Calculated properties

Q: What does GGA-PBEsol give for tetragonal TiSiO4 in I-4?
A: The shear modulus (Hill average) is 25.39 GPa, the Young's modulus (Hill average) is 70.36 GPa, the elastic constant C11 is 140.9 GPa, the elastic constant C12 is 73.41 GPa and the elastic constant C13 is 91.95 GPa.

Task: estimate the GGA-PBEsol result for CaAs2N4 in Cc.
Answer: shear modulus (Hill average) 40.00 GPa, Young's modulus (Hill average) 101.2 GPa, highest zone-centre vibration of the computed cell 966.3 cm⁻¹, Poisson's ratio (Hill average) 0.265, longitudinal speed of sound in a polycrystal 5.412 km/s and transverse speed of sound in a polycrystal 3.061 km/s

Task: estimate the GGA-PBEsol result for monoclinic RbLiCd3O4 in Cm.
Answer: shear modulus (Hill average) 26.31 GPa, Young's modulus (Hill average) 70.54 GPa, Poisson's ratio (Hill average) 0.341, longitudinal speed of sound in a polycrystal 4.274 km/s and transverse speed of sound in a polycrystal 2.102 km/s

Task: estimate the MACE-MPA-0 (machine-learned potential) result for Cs4Ag2CuAuTe4 in Imm2.
Answer: shear modulus (Hill average) 12.83 GPa, Young's modulus (Hill average) 32.59 GPa, highest zone-centre vibration of the computed cell 158.8 cm⁻¹, energy of mixing from Cs2AgAuTe2 and Cs2AgCuTe2 in the P-6m2 structure -3.043 meV/atom, Poisson's ratio (Hill average) 0.270 and longitudinal speed of sound in a polycrystal 2.708 km/s

Q: What does PET-OMAD-S (machine-learned potential) give for tetragonal RuPt2Cd in P4/mmm?
A: The shear modulus (Hill average) is 83.71 GPa, the Young's modulus (Hill average) is 221.4 GPa, the elastic constant C11 is 365.4 GPa, the elastic constant C12 is 112.7 GPa, the elastic constant C13 is 158.2 GPa and the elastic constant C33 is 287.8 GPa.

Q: What does PET-OMat-S (machine-learned potential) give for rhombohedral Ga7N3Sb4 in R3?
A: The shear modulus (Hill average) is 38.72 GPa, the Young's modulus (Hill average) is 98.16 GPa, the elastic constant C11 is 132.1 GPa, the elastic constant C12 is 37.48 GPa, the elastic constant C13 is 38.13 GPa and the elastic constant C33 is 141.8 GPa.

Task: estimate the SevenNet-l3i5 (machine-learned potential) result for Ir5Co3 in P4/mmm.
Answer: shear modulus (Hill average) 120.3 GPa, Young's modulus (Hill average) 314.5 GPa, elastic constant C11 453.7 GPa, elastic constant C12 117.6 GPa, elastic constant C13 245.0 GPa and elastic constant C33 327.9 GPa

Q: What does PET-OMAD-S (machine-learned potential) give for orthorhombic TiAgInSn in Pmmm?
A: The shear modulus (Hill average) is 32.67 GPa, the Young's modulus (Hill average) is 87.48 GPa, the Poisson's ratio (Hill average) is 0.339, the longitudinal speed of sound in a polycrystal is 3.974 km/s, the transverse speed of sound in a polycrystal is 1.961 km/s and the elastic Debye temperature is 245.5 K.

Q: What does GGA-PBEsol give for monoclinic Be2Mg2Se3S in Cm?
A: The shear modulus (Hill average) is 27.60 GPa, the Young's modulus (Hill average) is 72.33 GPa, the Poisson's ratio (Hill average) is 0.310, the longitudinal speed of sound in a polycrystal is 5.401 km/s and the transverse speed of sound in a polycrystal is 2.833 km/s.

Q: What does GGA-PBEsol give for monoclinic ZrTi3Se8 in Cm?
A: The shear modulus (Hill average) is 30.20 GPa, the Young's modulus (Hill average) is 79.27 GPa, the highest zone-centre vibration of the computed cell is 279.7 cm⁻¹, the Poisson's ratio (Hill average) is 0.313, the longitudinal speed of sound in a polycrystal is 4.349 km/s and the transverse speed of sound in a polycrystal is 2.271 km/s.

Task: estimate the MACE-MPA-0 (machine-learned potential) result for monoclinic SrAs2 in P21/m.
Answer: shear modulus (Hill average) 21.78 GPa, Young's modulus (Hill average) 55.60 GPa, Poisson's ratio (Hill average) 0.277, longitudinal speed of sound in a polycrystal 3.737 km/s, transverse speed of sound in a polycrystal 2.076 km/s and elastic Debye temperature 232.3 K

Q: What does PET-OMat-S (machine-learned potential) give for HfTiNiW3 in R3m?
A: The shear modulus (Hill average) is 70.70 GPa, the Young's modulus (Hill average) is 189.5 GPa, the highest zone-centre vibration of the computed cell is 288.7 cm⁻¹, the energy of mixing from HfTiNi4 and HfTiW4 in the F-43m structure is 103.4 meV/atom, the Poisson's ratio (Hill average) is 0.340 and the longitudinal speed of sound in a polycrystal is 4.598 km/s.

Q: What does MACE-MPA-0 (machine-learned potential) give for monoclinic BaSrNb4O12 in P2/m?
A: The shear modulus (Hill average) is 49.90 GPa, the Young's modulus (Hill average) is 130.3 GPa, the highest zone-centre vibration of the computed cell is 830.1 cm⁻¹, the Poisson's ratio (Hill average) is 0.306, the longitudinal speed of sound in a polycrystal is 5.910 km/s and the transverse speed of sound in a polycrystal is 3.124 km/s.

Task: estimate the GGA-PBEsol result for tetragonal K2NaSbO4 in I-4.
Answer: shear modulus (Hill average) 8.04 GPa, Young's modulus (Hill average) 22.12 GPa, elastic constant C11 75.27 GPa, elastic constant C12 18.11 GPa and elastic constant C13 31.00 GPa

Task: estimate the PET-OMat-S (machine-learned potential) result for cubic MgZrAuPd in F-43m.
Answer: shear modulus (Hill average) 25.24 GPa, Young's modulus (Hill average) 70.58 GPa, elastic constant C11 139.4 GPa, elastic constant C12 104.0 GPa, elastic constant C44 32.04 GPa and Poisson's ratio (Hill average) 0.398

Q: What does GGA-PBEsol give for orthorhombic AgBF4 in Cmcm?
A: The shear modulus (Hill average) is 6.66 GPa, the Young's modulus (Hill average) is 18.66 GPa, the Poisson's ratio (Hill average) is 0.402, the longitudinal speed of sound in a polycrystal is 3.188 km/s and the transverse speed of sound in a polycrystal is 1.291 km/s.

Task: estimate the PET-OMat-S (machine-learned potential) result for tetragonal TiAg5 in P4/mmm.
Answer: shear modulus (Hill average) 26.29 GPa, Young's modulus (Hill average) 72.03 GPa, elastic constant C11 132.6 GPa, elastic constant C12 58.61 GPa, elastic constant C13 81.68 GPa and elastic constant C33 121.7 GPa

Q: What does PET-OMat-S (machine-learned potential) give for monoclinic Cu2HgSiSTe3 in Cm?
A: The shear modulus (Hill average) is 22.32 GPa, the Young's modulus (Hill average) is 58.17 GPa, the highest zone-centre vibration of the computed cell is 426.9 cm⁻¹, the Poisson's ratio (Hill average) is 0.303, the longitudinal speed of sound in a polycrystal is 3.602 km/s and the transverse speed of sound in a polycrystal is 1.915 km/s.

Q: What does PET-MAD-S 1.6 (machine-learned potential) give for rhombohedral Ba2SrV2O8 in R-3m?
A: The shear modulus (Hill average) is 32.17 GPa, the Young's modulus (Hill average) is 85.04 GPa, the elastic constant C11 is 108.7 GPa, the elastic constant C12 is 52.93 GPa, the elastic constant C13 is 59.42 GPa and the elastic constant C33 is 172.0 GPa.

Q: What does GGA-PBEsol give for orthorhombic In3GaP3Sb in Pmm2?
A: The shear modulus (Hill average) is 30.16 GPa, the Young's modulus (Hill average) is 77.67 GPa, the Poisson's ratio (Hill average) is 0.287, the Vickers hardness (empirical estimate) is 4.554 GPa, the longitudinal speed of sound in a polycrystal is 4.482 km/s and the transverse speed of sound in a polycrystal is 2.448 km/s.

Q: What does GGA-PBEsol give for monoclinic In3GaAs2Sb2 in Cm?
A: The shear modulus (Hill average) is 25.08 GPa, the Young's modulus (Hill average) is 64.58 GPa, the Poisson's ratio (Hill average) is 0.287, the Vickers hardness (empirical estimate) is 3.787 GPa, the longitudinal speed of sound in a polycrystal is 3.867 km/s and the transverse speed of sound in a polycrystal is 2.112 km/s.

Task: estimate the EAM (force field) result for cubic WPdNi4 in F-43m.
Answer: shear modulus (Hill average) 74.25 GPa, Young's modulus (Hill average) 197.7 GPa, elastic constant C11 278.3 GPa, elastic constant C12 153.3 GPa, elastic constant C44 83.31 GPa and Poisson's ratio (Hill average) 0.331

Q: What does PET-OMat-S (machine-learned potential) give for BeZnSeTe in P3m1?
A: The shear modulus (Hill average) is 31.18 GPa, the Young's modulus (Hill average) is 78.69 GPa, the elastic constant C11 is 99.23 GPa, the elastic constant C12 is 36.57 GPa, the elastic constant C13 is 25.32 GPa and the elastic constant C33 is 123.2 GPa.

Q: What does PET-OMAD-S (machine-learned potential) give for hexagonal SrPdP in P63/mmc?
A: The shear modulus (Hill average) is 34.03 GPa, the Young's modulus (Hill average) is 89.01 GPa, the elastic constant C11 is 151.1 GPa, the elastic constant C12 is 89.99 GPa, the elastic constant C13 is 37.51 GPa and the elastic constant C33 is 99.89 GPa.

Q: What does GGA-PBEsol give for BaMnZnF6 in P312?
A: The shear modulus (Hill average) is 19.49 GPa, the Young's modulus (Hill average) is 52.97 GPa, the elastic constant C11 is 92.22 GPa, the elastic constant C12 is 56.62 GPa, the elastic constant C13 is 49.22 GPa and the elastic constant C33 is 73.79 GPa.

Task: estimate the SevenNet-l3i5 (machine-learned potential) result for trigonal Y6O in P-31m.
Answer: shear modulus (Hill average) 7.82 GPa, Young's modulus (Hill average) 21.89 GPa, elastic constant C11 59.95 GPa, elastic constant C12 22.51 GPa, elastic constant C13 27.26 GPa and elastic constant C33 52.03 GPa

Q: What does PET-OMAD-S (machine-learned potential) give for tetragonal MgCaTe2 in P4/mmm?
A: The shear modulus (Hill average) is 28.53 GPa, the Young's modulus (Hill average) is 71.22 GPa, the elastic constant C11 is 84.19 GPa, the elastic constant C12 is 37.44 GPa, the elastic constant C13 is 19.94 GPa and the elastic constant C33 is 101.1 GPa.

Q: What does MACE-MPA-0 (machine-learned potential) give for cubic TiIrCuGa in F-43m?
A: The shear modulus (Hill average) is 25.88 GPa, the Young's modulus (Hill average) is 74.12 GPa, the elastic constant C11 is 183.6 GPa, the elastic constant C12 is 180.7 GPa, the elastic constant C44 is 79.26 GPa and the Poisson's ratio (Hill average) is 0.432.

Task: estimate the PET-MAD-S 1.6 (machine-learned potential) result for trigonal RbKSeS in P3m1.
Answer: shear modulus (Hill average) 10.72 GPa, Young's modulus (Hill average) 26.69 GPa, elastic constant C11 35.48 GPa, elastic constant C12 17.20 GPa, elastic constant C13 6.48 GPa and elastic constant C33 29.29 GPa

Q: What does PET-OMat-S (machine-learned potential) give for ZrRh2Au in P4/mmm?
A: The shear modulus (Hill average) is 90.59 GPa, the Young's modulus (Hill average) is 233.8 GPa, the elastic constant C11 is 270.9 GPa, the elastic constant C12 is 143.2 GPa, the elastic constant C13 is 141.8 GPa and the elastic constant C33 is 275.2 GPa.

Task: estimate the rigid-ion Morse (force field) result for Sr4TiSnO8 in C2/m (remark: doubtful).
Answer: shear modulus (Hill average) 57.74 GPa, Young's modulus (Hill average) 148.3 GPa, highest zone-centre vibration of the computed cell 857.7 cm⁻¹, Poisson's ratio (Hill average) 0.284, longitudinal speed of sound in a polycrystal 6.008 km/s and transverse speed of sound in a polycrystal 3.297 km/s

Task: estimate the PET-OMAD-S (machine-learned potential) result for TaPd in P4/nmm.
Answer: shear modulus (Hill average) 57.76 GPa, Young's modulus (Hill average) 158.9 GPa, elastic constant C11 257.3 GPa, elastic constant C12 239.9 GPa, elastic constant C13 157.3 GPa and elastic constant C33 295.7 GPa